Formula	Symmetry	Case	Functional	Remark	on-site IFC of Cr (softest axis) [eV/Å²]	on-site IFC of Cr (intermediate axis) [eV/Å²]	on-site force constant of Cr along the stiffest direction [eV/Å²]
zinc-blende InP	F-43m	Cr on In's site, neutral, 3 unpaired electrons	DFT-HSE06	its small supercell probably lowers the symmetry; rough, as its electronic state depends on the k-points; rough, as an atom is too loosely held to be harmonic	8.8	9.1	9.8